amorphous indium gallium oxide with an atomic In:Ga ratio of 1:5, O atom (bonded to 1 In and 2 Ga; 2.77 Å from the defect) at interstitial H (charge +1; as a hydroxyl; nearest metals Ga at 2.5 Å, In at 2.6 Å, Ga at 2.6 Å, Ga at 2.7 Å and In at 2.8 Å) by r2SCAN (remark: such values missed their lab check; a learned potential made the glass) -> ¹⁷O quadrupole coupling C_Q (eQV_zz/h) 5.09 MHz, electric field gradient asymmetry parameter 0.21